Within DFT-PBEsol, the ledge along [-12-10] on the (10-10)-oriented surface of hexagonal Co [P63/mmc, hexagonal] (unreconstructed, terrace ending in a close pair of planes, one layer high, from the vicinal (30-31) surface with terraces 11.9 Å wide, second lowest-energy edge termination in PBEsol, whose least coordinated atom is Co with 6 neighbours) (remark: the same calculation in r2SCAN+rVV10 missed its lab check) is found to have a step formation energy E_step per unit cell along the step of 686 meV and a ledge energy per unit length of 279.5 meV/Å.